Formula & System & Theory & Remark & Infrared intensity (per cell, summed over both in-plane directions) [km/mol] \\
\hline
hydroxylated α-cristobalite SiO2(101) (single silanols, 4.9 OH/nm²) & band of the antisymmetric Hf-Cl stretch of Cl bonded to Hf (mixed with the torsion of OH bonded to Si; one mode per cell) at the reacting site before the step O-HfCl3* + H → O-HfCl2* + HCl (earlier: HfCl4 binds at O-H and loses Cl as HCl), 1.6 nm² cell & DFT (PBEsol) & not checked against measurements; less sure, as it couples to atoms that were held; rough, from few k-points & 23 \\